First-principles data

We ran rev-vdW-DF2 on Ta(NH)F5 on N-terminated ε-TaN(10-11) (remark: some starts fell apart, so it may be short-lived) and found that its shortest bond from adsorbate Ta to surface Ta is 3.18 Å, its shortest bond from adsorbate F to surface Ta is 2.08 Å, its shortest bond from adsorbate N to surface Ta is 2.16 Å, its longest Ta-F bond length within the adsorbate is 2.31 Å, its Ta-N bond length within the adsorbate is 2.02 Å and its N-H bond length within the adsorbate is 1.03 Å.